We ran HSE06 hybrid DFT on K on Ga's site in wurtzite GaN (P63mc) (charge -1, spin 1/2, about Cs symmetry, nucleus: Ga with 4 N at 1.93 to 1.96 Å, 1.96 Å from the atom with the most spin) (remark: the isotropic part lacks core polarization) and found that its isotropic hf interaction constant a of ⁶⁹Ga is -78.2 MHz and its ⁶⁹Ga anisotropic hyperfine parameter b (A∥ = a + 2b) is -2.58 MHz.
We ran r2SCAN on HSE06 geometries on a W-on-Ga substitution in zincblende GaAs (charge +1, spin 1, about Td symmetry, nucleus: Ga with 4 As at 2.45 to 2.46 Å, 8.01 Å from the atom with the most spin, mean of 12 alike) (remark: the isotropic part lacks core polarization; in a test radical the isotropic part was over 25% off the all-electron value) and found that its isotropic hf interaction constant a of ⁶⁹Ga is 2.59 MHz and its ⁶⁹Ga anisotropic hyperfine parameter b (A∥ = a + 2b) is 0.20 MHz.
When a defect pair of a Ca-on-Ga substitution and an In-on-Ga substitution in beta-Ga2O3 (charge +1, spin 1, on the Ga site with 6 O at a mean 2.00 Å and the Ga site with 6 O at a mean 2.00 Å, about C1 symmetry, nucleus: Ga with 6 O at 1.92 to 2.08 Å, 2.08 Å from the atom with the most spin) is calculated with r2SCAN on HSE06 geometries (remark: the isotropic part lacks core polarization; in a test radical the isotropic part was over 25% off the all-electron value), the isotropic hf interaction constant a of ⁶⁹Ga is -21.2 MHz and the ⁶⁹Ga anisotropic hyperfine parameter b (A∥ = a + 2b) is -0.25 MHz.